At the r²SCAN level, the (101) tetragonal calcium ruthenium boride CaRuB surface (P4/nmm) (10.6 Å thick layer) shows an average DOS within approximately ±0.2 eV of the Fermi level of 0.472 states/eV per atom.